oxygen vacancy in amorphous indium–zinc oxide (In:Zn atomic ratio 1:2), model 4 (156 atoms/cell), Fermi level at EC, reservoir ½O2 by DFT (r2SCAN) (remark: a learned potential made the glass; not checked against measurements) -> formation energy at the most stable site in charge state +2 1.34 eV, formation energy at the most stable site in charge state 0 2.73 eV
oxygen vacancy in amorphous indium–gallium oxide (In:Ga atomic ratio 1:1), model 2 (180 atoms/cell), Fermi level at EC, reservoir ½O2 by DD-PBE0 (remark: a learned potential made the glass; not checked against measurements; corrected for the glass's own relaxation) -> formation energy at the most stable site in charge state +2 3.20 eV
hydrogen interstitial defect in a-Ga-Zn-O, Ga/Zn = 5/1, model 3 (174 atoms/cell), Fermi level at EC, reservoir ½H2 by HSE06 (relaxed in HSE06) (remark: a learned potential made the glass; not checked against measurements; includes a lasting rearrangement of the glass) -> formation energy of a hydroxyl with two nearby trapped electrons at the most stable site in charge state -1 0.17 eV
H interstitial in amorphous InGaZnO4 (cooling rate 270 K/ps), model 5 (168 atoms/cell), Fermi level at EC, reservoir ½H2 by DFT (r2SCAN) (remark: a learned potential made the glass; not checked against measurements) -> formation energy at the most stable site in charge state +1 -1.22 eV, E_form at the most stable site (q = -1, hydride only for q = -1) 0.44 eV
interstitial H in amorphous In-Ga oxide (In:Ga = 2:1), 180-atom sample no. 5, Fermi level at the conduction band minimum, against ½H2 by HISS (remark: a learned potential made the glass; not checked against measurements) -> formation energy at the most stable site in charge state +1 -0.87 eV, E_form at the most stable site (q = -1, hydride only for q = -1) 0.32 eV
vacant O site in amorphous In–Ga–Zn oxide (In:Ga:Zn = 2:3:1), model 8 (174 atoms/cell), Fermi level at EC, reservoir ½O2 by DFT (r2SCAN) (remark: a learned potential made the glass; not checked against measurements) -> formation energy at the most stable site in charge state 0 2.58 eV
interstitial H in amorphous In-Ga-Zn oxide (In:Ga:Zn = 3:1:1), 168-atom sample no. 8, Fermi level at the conduction band minimum, against ½H2 by HSE06 (relaxed in HSE06) (remark: a learned potential made the glass; not checked against measurements) -> formation energy at the most stable site in charge state +1 -1.53 eV, E_form at the most stable site (q = -1, hydride only for q = -1) 1.08 eV, formation energy of a hydroxyl with two nearby trapped electrons at the most stable site in charge state -1 0.20 eV
an O vacancy in amorphous In-Zn oxide (In:Zn = 1:1), 162-atom sample no. 5, Fermi level at the conduction band minimum, against ½O2 by DFT (r2SCAN) (remark: a learned potential made the glass; not checked against measurements) -> formation energy at the most stable site in charge state 0 2.72 eV